{"formula": "Ca2AsI", "sg": "No. 166", "case": "temperature: 300, doping: 19", "xc": "a relaxation time of 10 fs in r²SCAN with spin-orbit coupling", "doping-optimized n-type power factor at 300 K for a 10 fs scattering time [μW/(cm K²)]": 10.7, "power factor S²σ at optimal hole doping at 300 K for a relaxation time of 10 fs [μW/(cm K²)]": 4.2}
{"formula": "Zn4P2Se", "sg": "No. 119", "case": "temperature: 300, doping: 18", "xc": "a relaxation time of 10 fs in r²SCAN with spin-orbit coupling", "doping-optimized n-type power factor at 300 K for a 10 fs scattering time [μW/(cm K²)]": 1.8, "power factor S²σ at optimal hole doping at 300 K for a relaxation time of 10 fs [μW/(cm K²)]": 10.1}
{"formula": "silver bismuth telluride", "sg": "No. 166", "case": "temperature: 300, doping: 20", "xc": "a relaxation time of 10 fs in r²SCAN with spin-orbit coupling", "doping-optimized n-type power factor at 300 K for a 10 fs scattering time [μW/(cm K²)]": 19.3, "power factor S²σ at optimal hole doping at 300 K for a relaxation time of 10 fs [μW/(cm K²)]": 51.3}
{"formula": "tetragonal thallium indium diselenide", "case": "temperature: 300, doping: 20", "xc": "a relaxation time of 10 fs in r²SCAN", "doping-optimized n-type power factor at 300 K for a 10 fs scattering time [μW/(cm K²)]": 2.9, "power factor S²σ at optimal hole doping at 300 K for a relaxation time of 10 fs [μW/(cm K²)]": 3.6}